{"formula": "strontium indium selenide SrIn2Se4", "sg": "I422", "xc": "DFT-HSE06", "calculated band gap [eV]": 2.61}
{"formula": "A-type scandium sesquioxide", "expt.": "Sc2O3 (Ia-3): band gap = 6.0 eV (approximate)", "xc": "DFT-HSE06", "calculated band gap [eV]": 5.15}